Q: What does DFT (r2SCAN) give for chlorine trapped by the nitrogen vacancy in VN (space group P-6m2) (Cl next to 6 V and 8 N)?
A: The shortest Cl-V distance is 2.18 Å, the shortest Cl-N distance is 2.66 Å and the distance of Cl from the nearest ideal N site (a vacated one) is 0.00 Å.